compound & space group & case & functional & remark & result \\
\hline
ordered Hf0.75Zr0.25Se2 & R-3m, No. 166 & - & r2SCAN+D3(BJ) & - & direction-averaged hole mass mh (harmonic mean) 0.278 m_e; VRH shear modulus G 18.26 GPa; Young's modulus E in the Hill approximation 46.43 GPa; second-order elastic constant C11 122.7 GPa; second-order elastic constant C12 24.86 GPa; second-order elastic constant C13 8.80 GPa \\
Ca2Hf3ZrIr4 & C222 & - & BEEF-vdW & - & formation energy from the elements -0.73 eV atom⁻¹ \\
CaBi & P63/mmc & (10-10) surface, 4.2 Å film & r2SCAN & doubtful & near-Fermi-level density of states (DOS, window half-width ≈ 0.2 eV) 0.273 states/eV per atom \\
V8Al4CN3 & P-3m1 & - & PBEsol & - & second-order elastic constant C33 352.8 GPa; second-order elastic constant C44 155.6 GPa; νH 0.207 \\
BaSb2P & C2/m & neutral Ba vacancy, 32-atom cell & r2SCAN & - & calculated E_gap (HOMO-LUMO) 0.000 eV \\
RhBi4 & P4/nbm & (110) surface, 19.9 Å film & LDA & doubtful: it includes the strain energy of another functional's geometry & surface energy σ 0.77 J/m2 \\
KBrF6 & R-3m & (11-20) surface, 7.7 Å film & PBEsol & - & surface energy σ 0.04 J/m2 \\
CaMg5Ga2 & Immm, No. 71 & Cd_Ga center, 1/6 substitution & r2SCAN & - & average nearest-neighbor distance at the 9-coordinate dopant site 2.981 Å; ΔV_atom/V_atom -0.387 % \\
(001) vanadium(III) fluoride surface & Pnma, No. 62 & film 7.8 angstroms in thickness & PET-OMat-S (machine-learned potential) & - & surface energy σ 0.75 J/m2 \\
LiNbO3-type LiReO3 & - & - & PBEsol & - & atomic volume 10.0 Å3/atom \\
BiSbSeTe2 & R-3m & sheet, 1 layer & MS0 & - & calculated energy band gap 0.78 eV \\
InSn3 & P63/mmc, No. 194 & - & optPBE-vdW & - & near-Fermi-level density of states (DOS, window half-width ≈ 0.2 eV) 0.522 states/eV per atom \\